Crystal	Symmetry	System	Method	Remark	kL (T = 300 K, boundary scattering length 20 nm) [W/(m·K)]	kL (T = 300 K, boundary scattering length 100 nm) [W/(m·K)]	kL (T = 300 K, boundary scattering length 1000 nm) [W/(m·K)]
4H-carborundum	P6₃mc, #186	Ga substitutional on C, polytype 4H, C h-site, defect charge +2, spin 2S = 3, no carrier-phonon scattering, N_def = 1×10²⁰ cm⁻³, orientational average	HSE06 (partly with r2SCAN force constants) + T-matrix and Boltzmann transport	the same calculation in r2SCAN missed its lab check on dopants that give free carriers; the defect's scattering is probably a little low; leaves out scattering by the defect's spin or reorientation; from a small supercell, whose images affect the defect strongly	24.5	50.9	84.8